Simulation summary

Q: What does r²SCAN+rVV10 give for the band of the antisymmetric C-H stretch of CH3 bonded to In (4 modes per cell) at the reacting site after the step O-H* + InMe3 → O-InMe2* + CH4 on OH-terminated α-cristobalite SiO2(101) with 4.9 single Si-OH groups per nm² (supercell cross-section 1.6 nm²) (remark: not checked against measurements; the product may have lower forms)?
A: The infrared intensity (per cell, field normal to the surface) is 11 km/mol.